InSc3YN5 (R3m, rhombohedral), Si dopant on a N site (site 4 of 5), 1 of 15 replaced by r²SCAN => lattice parameter a 3.335 Å, cell parameter along the c axis 40.17 Å, average nearest-neighbor distance at the 6-coordinate dopant site 2.527 Å, relative change in mean atomic volume 4.586 %